{"compound": "NbAs", "space_group": "I4_1md, No. 109", "system": "isolated 2.95 nm thick (001) slab, 20-atomic-layer slab, asymmetrically terminated, topmost layer Nb", "method": "DFT (r2SCAN)", "remark": "this method missed its lab check on elements' work functions; magnetic here, unlike the bulk, perhaps spuriously", "work function (mean of the top and bottom faces) [eV]": 4.45}
{"compound": "amorphous indium-zinc oxide (1:3 In:Zn)", "system": "Zn atom (bonded to 4 O at 1.98 to 2.05 Å) (the lower in coupling of 2 such), undefected host, quenched structure no. 7", "method": "r2SCAN with semicore states", "remark": "such values missed their lab check; a learned potential made the glass", "quadrupole coupling C_Q of ⁶⁷Zn [MHz]": 23.1}
{"compound": "gaseous NbO(OH)(OiPr)2", "system": "name: hydroxodiisopropoxooxoniobium", "method": "binary-encounter-Bethe (BEB) theory on G0W0 levels//ωB97X-D3(BJ)", "remark": "not checked against measurements", "total electron-impact ionization cross section at 12 eV [Å²]": 0.487, "total electron-impact ionization cross section at 15 eV [Å²]": 3.03, "total electron-impact ionization cross section at 20 eV [Å²]": 9.24, "total electron-impact ionization cross section at 30 eV [Å²]": 18.5, "total electron-impact ionization cross section at 50 eV [Å²]": 26.6, "total electron-impact ionization cross section at 70 eV [Å²]": 28.7}
{"compound": "transition state of the gas-phase silylation Rh(hfac)(CO)2 + SiH2Cl2 → Rh(SiHCl2)(CO)2 + Hhfac", "system": "singlet path, step 2 of 2; Hhfac: hexafluoroacetylacetone (enol), hfac: hexafluoroacetylacetonate", "method": "ωB97X-D3(BJ)", "H-O distance (bond that the reaction forms) [Å]": 1.77, "H-O Mayer bond order (bond that the reaction forms)": 0.06}
{"compound": "a bilayer of α-In2Se3-type In2S3 (fourfold side down) on α-In2Se3-type In2S3 (fourfold side up) sliding from AcBbA BcCaB to AcBbA CaAbC stacking", "system": "sites lettered from the bottom, anions in capitals", "method": "optB86b-vdW", "remark": "not checked against measurements; a layer's own planes slip at some shifts, so it may keep its form only by symmetry; this method probably binds layers somewhat too strongly", "interlayer binding energy [meV/Å²]": 18.97}
{"compound": "amorphous indium-zinc oxide (1:5 In:Zn)", "system": "O atom (bonded to 2 In and 2 Zn; 3.99 Å from the defect) at an O vacancy (charge 0; the missing O was bonded to 1 In and 3 Zn; nearest metals Zn at 1.7 Å, Zn at 1.9 Å, Zn at 2.0 Å, In at 2.6 Å and Zn at 3.1 Å)", "method": "DFT (r2SCAN)", "remark": "not checked against measurements; a learned potential made the glass; it may ionize in a larger cell; with the core hole its sign may differ", "initial-state O 1s binding-energy shift (relative to its element's mean in the defect-free film) [eV]": 0.02, "initial-state O 1s binding-energy shift (relative to the same atom without the defect) [eV]": 0.23}
{"compound": "ScAl", "space_group": "Pm-3m, No. 221", "system": "vacancy-mediated migration of Ag, Al-site species + V_Al pair, chemical-potential range cut off by elemental precipitation or spontaneous vacancies, stability against other compounds not imposed", "method": "optB86b-vdW on r2SCAN geometries", "remark": "the same calculation in r2SCAN missed its lab check; the whole cell distorts, so it may depend on the cell's size; an upper bound; diffusion in real samples may be far faster", "activation energy of diffusion with equilibrium vacancies (Sc-rich) [eV]": 2.96, "activation energy of diffusion with equilibrium vacancies (Al-rich) [eV]": 3.91}
{"compound": "SiH2I adsorbed on Ni-terminated δ-Ni2Si(100) (axes b < a < c) precovered with 5.7 I per nm²", "system": "1.05 nm² cell", "method": "rev-vdW-DF2", "remark": "an adsorbed state may be short-lived", "shortest bond from adsorbate Si to surface Ni [Å]": 2.23, "shortest bond from adsorbate I to surface Ni [Å]": 2.64, "longest Si-H bond length within the adsorbate [Å]": 1.50, "Si-I bond length within the adsorbate [Å]": 2.79}
{"compound": "loss of one H atom from adsorbed CF3CHO to the Ir(111) surface, leaving CF3CO* and H*, at an iodine precoverage of 2.9 atoms per nm²", "system": "lateral cell area: 1.03 nm²", "method": "RPBE//rev-vdW-DF2", "remark": "only an estimate, as no saddle converged; the clean surface's value is doubtful", "energy of the transition state less that on the clean surface, both relative to the gas [eV]": 0.00}
{"compound": "loss of H⁺ and 2 H2O from [Ca(C4H5O6)(H2O)7]⁺ in water to give [Ca(C4H4O6)(H2O)5]", "system": "ligand, in any protonation state: L-tartrate", "method": "ωB97M-V/SMD//B3LYP-D4 with 12 explicit outer waters", "remark": "this method missed its lab check; the method's mean absolute error on like measurements is 1.6 log units", "pKa at 25 °C": -0.7, "standard Gibbs energy of reaction at 25 °C [kJ/mol]": -4.1}
{"compound": "cubic GaAs", "system": "C_{i} center, charge-neutral, N↑ − N↓ = 2", "method": "HSE06 (partly with r2SCAN force constants) + T-matrix and Boltzmann transport", "remark": "the same calculation in r2SCAN missed its lab check; leaves out scattering by the defect's spin or reorientation; from a small supercell, whose images affect the defect strongly; rough, as an atom is too loosely held to be harmonic", "lattice thermal conductivity at 300 K (1e17 defects/cm³) [W/(m K)]": 46.1, "lattice thermal conductivity at 300 K (1e18 defects/cm³) [W/(m K)]": 45.7, "lattice thermal conductivity at 300 K (1e19 defects/cm³) [W/(m K)]": 42.1, "lattice thermal conductivity at 300 K (1e20 defects/cm³) [W/(m K)]": 27.5, "lattice thermal conductivity at 300 K (1e21 defects/cm³) [W/(m K)]": 10.8}
{"compound": "cleavage reaction N2H4(a) → 2 NH2(a) on the NH-covered Mo(321) facet (12.6 NH per square nanometre)", "system": "lateral cell area: 1.11 nm²", "method": "harmonic transition-state theory on rev-vdW-DF2", "remark": "this method missed its lab check on clean surfaces' barriers; the barrier may be too high, as the path starts above the reactants' lowest state", "log10 of the forward rate constant in s⁻¹ (200 °C)": 7.4, "log10 of the forward rate constant in s⁻¹ (300 °C)": 8.4, "log10 of the forward rate constant in s⁻¹ (400 °C)": 9.0, "log10 of the backward rate constant in s⁻¹ (300 °C, per site at unit coverages)": -25.6}
{"compound": "Nb2O5 glass", "system": "reaction Nb-O + NH3 → Nb-NH2 + H-O of one molecule with one Nb-O bond, attack at the Nb of one NbO6 unit, 2 Å bond taken as typical, leaving O shared by 2 Nb with a bridging angle of 148°", "method": "PBE0-D3(BJ) on r2SCAN+rVV10 geometries", "remark": "a learned potential made the glass; the attacked bond doesn't fully break", "calculated gap of the cell at Γ (at the transition state) [eV]": 4.89, "calculated gap of the cell at Γ (in the product) [eV]": 4.80}
{"compound": "substitutional Al on the Sn site in freestanding SnO monolayer", "method": "rev-vdW-DF2", "remark": "not checked against measurements", "formation energy when neutral (from fcc Al and α-Sn) [eV]": -1.33}
{"compound": "reaction RuCp2* + O* → Ru(cyclo[CCHCHCHCH])(Cp)* + OH* on Ru(10-15) precovered with 8.9 O per nm²", "system": "lateral cell area: 1.69 nm²", "method": "r2SCAN+rVV10//rev-vdW-DF2", "remark": "the same calculation in rev-vdW-DF2 missed its lab check on clean surfaces' barriers; the layer has a lower arrangement that the search missed; the barrier may be far too high, as the path may not begin at the reactant's lowest pose; the layer rearranges into a higher form than its reference, and a lower one may exist; the search may have missed a lower arrangement of the layer; the clean surface's cell may differ in width", "energy of the transition state less that on the clean surface, both relative to the gas [eV]": 2.79}
{"compound": "Ni(tmeda)Cl2* + B* → Ni(tmeda)Cl* + BCl* on the Ni(111) surface", "system": "tmeda: tetramethylethylenediamine", "method": "RPBE//rev-vdW-DF2", "remark": "the path may rise further; only an estimate, as no saddle converged", "activation barrier from the separately adsorbed reactants [eV]": 0.46}
{"compound": "amorphous 2:2:1 indium-gallium-zinc oxide", "system": "O atom (neighbours Zn at 1.89 Å (which has 4 O), In at 2.03 Å (5 O), In at 2.17 Å (6 O)), quenched structure 6, no defects, broadening of 1 eV, energy axis shifted so the ZnO peak matches experiment", "method": "LAK with a full core hole on r2SCAN geometries", "remark": "such values missed their lab check; a learned potential made the glass", "onset of the O K-edge absorption (where the cross-section reaches 0.25 Mb) [eV]": 531.01, "centroid of the O K-edge absorption (over 528 to 548 eV) [eV]": 538.28, "peak energy of the O K-edge absorption (1st of 3 peaks) [eV]": 533.2, "peak energy of the O K-edge absorption (2nd of 3 peaks) [eV]": 536.4, "peak energy of the O K-edge absorption (3rd of 3 peaks) [eV]": 542.7}
{"compound": "Nb2N", "space_group": "P-31m, No. 162", "system": "Li_{Nb} center", "method": "DFT (r2SCAN)", "Bader charge of Li [e]": 0.86, "magnetic moment of Li [μB]": 0, "relaxation volume [Å³]": -2.6, "shortest Li-N distance [Å]": 2.15}
{"compound": "COH adsorbed on Al-terminated D023-ZrAl3(110)", "method": "RPBE//rev-vdW-DF2", "remark": "the same calculation in rev-vdW-DF2 missed its lab check", "formation energy (against CH4(g), H2O(g) and H2(g)) [eV]": 3.03}
{"compound": "amorphous indium-zinc oxide (1:1 In:Zn)", "system": "O atom (neighbours Zn at 1.95 Å (which has 4 O), Zn at 1.96 Å (4 O), In at 2.10 Å (3 O), In at 2.51 Å (5 O); 2.86 Å from the defect) at an O vacancy (charge 0; the missing O was bonded to 1 In and 2 Zn; nearest metals In at 1.2 Å, Zn at 1.8 Å, Zn at 1.8 Å, In at 3.4 Å and Zn at 3.5 Å)", "method": "LAK with a full core hole on r2SCAN geometries", "remark": "such values missed their lab check; a learned potential made the glass", "shift of the onset of the O K-edge absorption (relative to the same atom without the defect) [eV]": 0.28, "shift of the centroid of the O K-edge absorption (relative to the same atom without the defect) [eV]": -0.14}
{"compound": "the reaction CHNH2* → CNH2* + H* on Co/Si-terminated CoSi2(110)", "method": "RPBE//rev-vdW-DF2", "activation barrier from the adsorbed reactant [eV]": 0.92}
{"compound": "bixbyite In2O3", "space_group": "Ia-3", "system": "C on O's site next to Ti on In's site, charge +2, spin 1/2, on the In site with 6 O at a mean 2.19 Å, about C1 symmetry, nucleus: O with 1 C at 1.37 Å and 1 Ti at 2.00 Å, 1.37 Å from the atom with the most spin", "method": "DD-PBE0 on HSE06 geometries", "isotropic ¹⁷O hyperfine coupling a [MHz]": -19.2, "axial ¹⁷O hyperfine coupling b (A∥ = a + 2b) [MHz]": -30.2, "quadrupole coupling eQVzz/h of ¹⁷O [MHz]": -5.58, "net spin on the atom (in its Voronoi cell) [electrons]": 0.178}
{"compound": "CO on Al-terminated NiAl(100)", "method": "r2SCAN+rVV10//rev-vdW-DF2", "remark": "the same calculation in rev-vdW-DF2 missed its lab check on binding energies", "harmonic free energy of adsorption at 10 Pa (200 °C) [eV]": -0.80, "harmonic free energy of adsorption at 10 Pa (300 °C) [eV]": -0.55, "harmonic free energy of adsorption at 10 Pa (400 °C) [eV]": -0.29}
{"compound": "Ge wet-etch step modeled by Ge-Ge cleavage of the Ge(OH)F2-GeH3 cluster with F⁻(aq)", "system": "1 M etchant, 3 more waters treated explicitly, associative channel", "method": "ωB97M-V/SMD//B3LYP-D4", "remark": "this method missed its lab check", "Gibbs energy of the reactant complex relative to the separated reactants (25 °C) [kJ/mol]": 29.4, "Gibbs energy of the first transition state relative to the separated reactants (Ge-F forms and Ge-O forms, 25 °C) [kJ/mol]": 87.6, "Gibbs energy of the first intermediate relative to the separated reactants (adduct, 25 °C) [kJ/mol]": 35.1, "Gibbs energy of the second transition state relative to the separated reactants (Ge-Ge breaks, 25 °C) [kJ/mol]": 139.5, "Gibbs energy of the second intermediate relative to the separated reactants (with the bond broken and a new group on the center, 25 °C) [kJ/mol]": 121.2, "Gibbs energy of the third transition state relative to the separated reactants (2 H transfers, 25 °C) [kJ/mol]": 123.5}
{"compound": "RhF6 adsorbed on the mixed aluminum/rhodium-terminated (110) face of RhAl already covered with 4.0 C2H5 species per square nanometer", "system": "lateral cell area: 1.01 nm²", "method": "rev-vdW-DF2", "remark": "the layer rearranges into a higher form than its reference, and a lower one may exist; an adsorbed state may be short-lived; it may split as it lands", "net Bader charge on the adsorbate [e]": -2.53, "work function change on adsorption [eV]": 1.57, "highest harmonic wavenumber of the adsorbate [cm-1]": 603}
{"compound": "rutile GeO2", "space_group": "P4_2/mnm, No. 136", "system": "Ga_{Ge}-Ga_{Ge}, ground-state configuration in each charge state", "method": "DD-r2SCAN", "remark": "not checked against measurements", "relaxation volume (charge -1, Fermi level at the valence band top) [Å³]": 6.6, "relaxation volume (charge -1, Fermi level at the conduction band bottom) [Å³]": -1.7}
{"compound": "CuAu-I ordered InGaAs2", "space_group": "P-4m2", "system": "Be on Ga's site, In and Ga in alternate (001) planes (the real alloy is mostly random), charge -1, D2d symmetry", "method": "DFT (r2SCAN)", "mean distance from Be to 4 As neighbours (for the defect's Be, 64-site cell, one k-point) [Å]": 2.328, "net spin moment [μB]": 0}
{"compound": "amorphous indium-zinc oxide (1:2 In:Zn)", "system": "Zn atom (bonded to 4 O; 2.92 Å from the defect) at an O vacancy holding one H (charge -1; as H on metal; the missing O was bonded to 4 Zn; nearest metals Zn at 1.7 Å, Zn at 1.7 Å, Zn at 1.9 Å, Zn at 2.3 Å and Zn at 3.2 Å)", "method": "DFT (r2SCAN)", "remark": "such values missed their lab check; a learned potential made the glass; it may ionize in a larger cell; metals trap two of the electrons, and in HSE06 such forms are almost never as stable as charge +1", "quadrupole coupling C_Q of ⁶⁷Zn [MHz]": 29.7, "field-gradient asymmetry η": 0.54}
{"compound": "α-cristobalite SiO2(101) with 4.9 OCH3 per nm²", "system": "surface C atom (bonded to 3 H, and to Cl of the adsorbate; 0.4 Å above the adsorbate-free surface's top heavy atom) beside reacted SiCl4 (split into Cl3Si (on O) and CH3Cl (with CH3 from the slab, with no bond to the surface)), coverage 0.61 per nm²", "method": "PBEsol ΔSCF on r2SCAN+rVV10 geometries", "remark": "its lab check passed, but had no case like this; other products may be lower", "core-level C 1s binding energy (from the vacuum level of the adsorbate-free surface, calibrated to one measured line) [eV]": 290.49}
{"compound": "the aqueous equilibrium [Bi(SO4)(H2O)6]⁺ + H2O ⇌ [Bi(SO4)(OH)(H2O)6] + H⁺", "system": "ligand, in any protonation state: sulfate", "method": "r2SCAN-D4/SMD//B3LYP-D4 with 12 explicit outer waters", "remark": "the same calculation in ωB97M-V/SMD missed its lab check; the method's mean absolute error on like measurements is 2.6 log units", "pKa at 25 °C": 0.8}
{"compound": "VSi2", "space_group": "P6_222, No. 180", "system": "S hopping between interstitial positions, on the way S takes a site of Si and pushes that atom out, at the highest saddle for diffusion within the (001) plane, S next to 2 V and 6 Si", "method": "DFT (r2SCAN)", "remark": "rough, from a coarse k-mesh", "relaxation volume [Å³]": 24.6}
{"compound": "Mn_Al at the Al3Sc(111)//Ti(0001) CSL interface", "system": "areal solute density 1/0.87 nm⁻², commensurate 1:4 surface cells, θ = 0°, ε(Ti) = -1.6%, -1.6%", "method": "DFT (r2SCAN)", "remark": "not checked against measurements; an idealized interface, with no sites tried inside the Ti", "segregation energy from a substitutional site in bulk Al3Sc (negative if bound) (most stable site) [eV]": 0.08}